First-principles data

With PET-OMAD-S+D3(BJ) (machine-learned potential), we obtain for CdGaAsS (R3m) (-1% (0001) biaxial strain) an E<sub>strain</sub> of 1.777 meV per atom and an average in-plane stress (tensile positive) of -1.263 GPa.
Calculations on L12 CrNi3 (Pm-3m) (-1% uniaxial strain along [001]) with LAK yield an electronic density of states near the Fermi level (within about 0.2 eV) of 0.981 states/eV per atom, a mean magnitude of the group velocity on the Fermi surface of 2.296 10⁵ m/s, a degree of spin polarisation around E<sub>F</sub> of 51.23 % and a largest local spin magnetic moment μ<sub>spin</sub> of 2.761 μ_B.